Simulation summary

TM predicts that V(Mg)⁰ (site 2 of 5) in Mg15Si [#187] (Si-rich limit, 48-atom supercell) (remark: doubtful: it includes the strain energy of another functional's geometry) has an E_form of 1.0 eV.
DFT-HSE06 gives Mn substituting for Al (site 1 of 2) in D022 VAl3 [I4/mmm] (3.7% Mn) a spin polarization P close to the Fermi level of -62.28 %, a net spin magnetic moment per cell of 6.425 Bohr magnetons and a largest local spin magnetic moment μ_spin of 4.080 Bohr magnetons.
DFT-HSE06 predicts that barium cuprate [#152] has a mean density of states in a window of roughly ±0.4 eV centred on EF of 0.351 states/eV per atom.
DFT-PBEsol gives BaCaZn(110) surface [#129] (10.9 Å slab) a vacuum work function of 2.6 eV.
DFT-r2SCAN gives SrCoIrGe2 [#22] a cell volume per atom of 18 Å³ per atom.
DFT-HSE06 predicts that Cl substituting for O in CaOF [C2/m] (1 in 8) has a lattice constant a of 6.724 angstrom, a b of 3.968 angstrom, a lattice parameter c of 6.436 angstrom, a mean separation between the doped site and its nearest neighbour (NN) of 2.287 angstrom and a change in average atomic volume of 7.111 %.
DFT-HSE06 predicts that Ge(Pt)⁰ in Ca2Pt2Ge [#43] (vs. pure elements, 30 atoms/cell) (remark: doubtful: it includes the strain energy of another functional's geometry) has an E_form of 1.7 eV.
DFT-HSE06 predicts that the (010) surface of GeSiCSn [Pmm2] (13.2 Å film) has a mean density of states in a window of roughly ±0.2 eV centred on EF of 0.172 states/eV per atom.
DFT-r2SCAN predicts that Mg4Pt4ZnIn3 [#215] has a cell volume per atom of 20 Å³ per atom.
PET-OMat-S (machine-learned potential) gives V(Hf)⁰ (site 2 of 4) in Hf4TaC3N2 [#8] (vs. pure elements, 30 atoms/cell) an E_form of 5.1 eV.
OFR2 predicts that Mg2InY3Zn3 [#38] has a mean density of states in a window of roughly ±0.4 eV centred on EF of 0.622 states/eV per atom.
DFT-r2SCAN gives HfMoO4(100) surface [#65] (10.0 Å slab) a net spin moment of 0.3 μ_B/atom.
DFT-r2SCAN gives Ca3Ag2Zn7 [#166] a lattice constant a of 5.462 angstrom, a lattice parameter c of 26.40 angstrom, a theoretical density of 5.798 g/cm3, a mean nearest-neighbour distance of 2.814 angstrom and a minimum interatomic distance of 2.700 angstrom.
SCAN+rVV10 gives AgHg3BiO6 [#167] a CBM effective mass of 0.63 mₑ.
PET-OMat-S (machine-learned potential) predicts that Br substituting for Te (next to 4 Cd) in MgCd5S4Te2 [P3m1] (1 in 8) has a substitutional energy of -0.6 eV.
TPSS predicts that Li(i)⁰ in wurtzite aluminum arsenide [#186] (As-rich limit, 48-atom supercell) (remark: doubtful: it includes the strain energy of another functional's geometry) has an E_form of 0.7 eV.
DFT-PBEsol predicts that Sr4CaZn [P4/mmm] has a lattice constant a of 3.940 angstrom, a lattice parameter c of 16.08 angstrom, a theoretical density of 3.033 g/cm3, a mean nearest-neighbour distance of 3.637 angstrom and a minimum interatomic distance of 3.334 angstrom.
DFT-r2SCAN gives MgIn2Se2Te2 [#5] a formation energy per atom of -0.8 eV/atom.
DFT-r2SCAN predicts that K2UBr6 [#225] has a net spin moment of 0.2 μ_B/atom.
DFT-HSE06 gives Ge substituting for Ga (9-fold site) in MnGa5 [I4/mcm] (1 in 20) (remark: doubtful: it includes the strain energy of another functional's geometry) a substitutional energy of 0.3 eV.
SOGGA11 predicts that As(O) (4-fold site) in güggenite (MgCu2O3) (substitution level 1/24) (remark: doubtful: it includes the strain energy of another functional's geometry) has a substitutional energy of 4.3 eV.
TM gives Ta4InSe4S4 [#216] (remark: doubtful: it includes the strain energy of another functional's geometry) a formation energy per atom of -0.9 eV/atom.
PET-OMat-S (machine-learned potential) gives MnPdCo6 [#187] an elastic tensor component C44 of 61.86 GPa, a maximum zone-centre vibrational frequency of the computational cell of 268.9 cm-1, a Hill-averaged Poisson ratio of 0.290, a polycrystalline longitudinal sound velocity of 5.067 km/s, a polycrystalline shear wave velocity of 2.755 km/s and a θD from elastic constants of 403.4 K.
r2SCAN+rVV10 predicts that Co4PtNi3 [#51] has a mean density of states in a window of roughly ±0.4 eV centred on EF of 0.811 states/eV per atom, a spin polarization P close to the Fermi level of -67.54 % and a largest local spin magnetic moment μ_spin of 2.061 Bohr magnetons.